Computed values

Cu2NiF8 in P21 by r²SCAN+U -> average volume per atom 10.9 Å³/atom
MoAgAsS in P6̄m2, No. 187 by r²SCAN+rVV10 -> average volume per atom 18.1 Å³/atom
intermetallic LaVAl₂ in R3̄m, No. 166 by r²SCAN -> net magnetic moment μ 0.90 Bohr magnetons per atom
barium titanium sulfide BaTiS₃ in Cmc2₁, No. 36, (0 1 0) slab by r²SCAN -> surface formation energy 0.30 J/m^2
copper cobalt oxide CuCo₃O₄ in C2, No. 5 by r²SCAN+U -> net magnetic moment μ 0.00 Bohr magnetons per atom
silver titanium tin oxide Ag₂TiSnO₆ in Cmmm, No. 65 by r²SCAN+rVV10 -> ΔHf -1.57 eV/atom
Zn2S3 in Pmn21 by r²SCAN+rVV10 -> average volume per atom 20.1 Å³/atom
cobalt boride Co₈B in Fm3̄m, No. 225, (1 1 0) slab by r²SCAN -> surface formation energy 2.47 J/m^2
YIF8 in P-1 by r²SCAN+rVV10 -> average volume per atom 13.8 Å³/atom
lanthanum iron telluride La₂FeTe₄ in Fd3̄m, No. 227 by r²SCAN+rVV10 -> net magnetic moment μ 0.57 Bohr magnetons per atom
zinc scandium nitride ZnScN in Amm2, No. 38 by r²SCAN -> average volume per atom 13.0 Å³/atom
La2AlWN5 in P4/nmm by r²SCAN -> ΔHf -1.15 eV/atom
YNiTiS5 in P3 by r²SCAN+rVV10 (remark: the magnetic order is undecided) -> max. atomic moment 0.61 Bohr magnetons, Fermi-level spin polarization magnitude 15 %, FM stabilisation energy against the most favourable competing order 0.0 meV per magnetic atom
V2Cr2GaAl in P3m1, (0001) surface by r²SCAN -> surface formation energy 2.06 J/m^2
Zr₂I₃Br in Pmn2₁, No. 31 by r²SCAN+rVV10 -> net magnetic moment μ 0.00 Bohr magnetons per atom
CaLaMgTaO₆ in P2₁, No. 4 by r²SCAN -> computed smallest valence-to-conduction band separation at the same k-point 4.86 eV
CoIr2S5 in P21/m by HSE06+D3 -> computed energy gap 1.98 eV
iron boride FeB₂ in I4₁/amd, No. 141 by r²SCAN -> max. atomic moment 2.74 Bohr magnetons, μ0M 1.40 T, Fermi-level spin polarization magnitude 59 %, FM stabilisation energy against the most favourable competing order 47.3 meV per magnetic atom
FeRu(BO₃)₂ in R3̄, No. 148 by PBEsol+U -> low-frequency dielectric constant 11.5
FeNi₂Ge₂As in Pnma, No. 62 by r²SCAN -> calculated density 7.98 g/cm3, cohesive energy Ec 4.28 eV/atom, D(EF) 0.386 per eV per atom
SrCoO₂F in P2₁, No. 4 by r²SCAN+U -> calculated density 5.23 g/cm3, decomposition energy ΔEd (compound minus competing phases) 32 meV/atom
(1 1̄ 0)-oriented Hg₃AuSi₂OF₁₃ surface in P1, No. 1 by r²SCAN (remark: may be polar) -> surface formation energy 0.36 J/m^2
Pa₅Se₄S in R3̄m, No. 166 by r²SCAN -> ΔHf -1.43 eV/atom
titanium boride Ti₃B in Cmcm, No. 63 by r²SCAN -> ΔHf -0.38 eV/atom